{"compound": "Sr4Ca4Co5Fe3O24", "space_group": "P1", "method": "r²SCAN+U", "calculated energy gap [eV]": 0.00}
{"compound": "K₃Y₃TiS₈", "space_group": "R-3m, rhombohedral", "method": "r²SCAN+rVV10", "K 3p orbital occupancy per atom": 6.0, "barycentre of the filled part of the K 3p band referenced to the valence band edge Ev [eV]": -12.88, "Y 4d orbital occupancy per atom": 1.8, "Ti 3d orbital occupancy per atom": 2.5, "S 3p orbital occupancy per atom": 4.9, "barycentre of the filled part of the S 3p band referenced to the valence band edge Ev [eV]": -1.72}
{"compound": "Y₂MgNi₉", "space_group": "R3m, rhombohedral", "method": "DFT-r2SCAN", "dNN(Ni–Ni) [Å]": 2.39, "Mg–Ni nearest-neighbor distance [Å]": 2.78, "Y–Ni nearest-neighbor distance [Å]": 2.82}
{"compound": "CsNaC₂", "space_group": "Pbcm, orthorhombic", "method": "DFT-r2SCAN", "cesium electric field gradient (Vzz) [×10²¹ V/m²]": -2.03, "EFG asymmetry parameter η at the Cs site": 0.25, "magnitude of the Cs quadrupole coupling constant [MHz]": 0.168, "highest nuclear quadrupole resonance frequency of cesium [MHz]": 0.036, "sodium electric field gradient (Vzz) [×10²¹ V/m²]": 0.84, "EFG asymmetry parameter η at the Na site": 0.50}
{"compound": "LaSi3", "space_group": "P63/mmc", "method": "DFT-r2SCAN", "L*": 84, "a*": -2, "colour coordinate b*": 4, "chroma (C*ab)": 4}
{"compound": "IrPt₆Zn", "space_group": "C2/m, monoclinic", "method": "DFT-r2SCAN", "average Bader charge of Ir [e]": 0.17, "average Bader charge of Pt [e]": -0.16, "average Bader charge of Zn [e]": 0.78}
{"compound": "Mg₄Au₃Zn", "space_group": "P4/mmm, tetragonal", "method": "DFT-r2SCAN", "volume-normalised absorption cross-section of a small spherical particle in water over 400–700 nm [μm²/μm³]": 6.7, "volume-normalised absorption cross-section of a small spherical particle in water over 700–1350 nm [μm²/μm³]": 1.6}
{"compound": "Sr3Ca4Mg", "space_group": "P4/mmm", "method": "DFT-r2SCAN", "volume-normalised absorption cross-section of a small spherical particle in water over 400–700 nm [μm²/μm³]": 74, "volume-normalised absorption cross-section of a small spherical particle in water over 700–1350 nm [μm²/μm³]": 6.4}
{"compound": "MnCoRuSb", "space_group": "F-43m, cubic", "method": "DFT-r2SCAN", "magnetic moment at the Mn site [μB]": 3.62, "magnetic moment at the Co site [μB]": 1.39, "magnetic moment at the Ru site [μB]": 0.16}
{"compound": "BaNpMoO6", "space_group": "P312", "method": "DFT-r2SCAN", "calculated energy gap [eV]": 0.94}
{"compound": "BaIr₂O₆", "space_group": "R3, rhombohedral", "method": "DFT-r2SCAN", "maximum sphere-projected spin moment [μB]": 0.47}
{"compound": "Ca₂InGa₆", "space_group": "P-3m1, trigonal", "method": "DFT-r2SCAN", "calcium 3d density of states at the Fermi energy per eV per calcium atom": 0.30, "indium 5s density of states at the Fermi energy per eV per indium atom": 0.034, "indium 5p density of states at the Fermi energy per eV per indium atom": 0.15, "gallium 4s density of states at the Fermi energy per eV per gallium atom": 0.070, "gallium 4p density of states at the Fermi energy per eV per gallium atom": 0.28}
{"compound": "Ag₂CdP₂S₆", "space_group": "C2/c, monoclinic", "method": "r²SCAN+rVV10", "in-plane effective electron mass m*e,∥ [m0]": 0.21, "electron density-of-states effective mass [m0]": 0.41, "CB effective density of states at 300 K [cm⁻³]": 6.6e+18, "CB1–CB2 separation [eV]": 0.08, "effective mass (holes) [m0]": 1.6, "effective hole mass in the layer plane [m0]": 1.2}
{"compound": "CaPdIn₆", "space_group": "P4/mmm, tetragonal", "method": "DFT-r2SCAN", "Pd 4d orbital occupancy per atom": 9.3, "band center ε_4d − EF of occupied Pd states [eV]": -3.56, "In 5s orbital occupancy per atom": 1.1, "band center ε_5s − EF of occupied In states [eV]": -5.91, "In 5p orbital occupancy per atom": 2.2, "band center ε_5p − EF of occupied In states [eV]": -3.20}
{"compound": "SrNi6Al12", "space_group": "R-3m", "method": "DFT-r2SCAN", "strontium 4d density of states at the Fermi energy per eV per strontium atom": 0.23, "nickel 3d density of states at the Fermi energy per eV per nickel atom": 0.29, "aluminum 3p density of states at the Fermi energy per eV per aluminum atom": 0.20}
{"compound": "Li₂MgPt₂Si₂", "space_group": "R-3m, rhombohedral", "method": "DFT-r2SCAN", "plasma frequency [eV]": 6.33, "RMS Fermi velocity [×10⁵ m/s]": 9.61, "λ × ρ0 [×10⁻¹⁶ Ω m²]": 12.5, "lowest Drude plasma frequency [eV]": 2.00, "largest intraband plasma frequency [eV]": 7.62, "ρ0λ along the best axis [×10⁻¹⁶ Ω m²]": 8.73}